First-principles data

According to HSE (32% exact exchange), an impurity atom of carbon in the Al<sub>23</sub>Ga<sub>22</sub>B<sub>3</sub>N<sub>48</sub> lattice has an excess energy over the unstrained binary constituents of 121 meV per cation.
According to HSE (32% exact exchange), an impurity atom of silicon in the Al<sub>36</sub>Ga<sub>12</sub>N<sub>48</sub> lattice has an excess energy over the unstrained binary constituents of 8 meV per cation.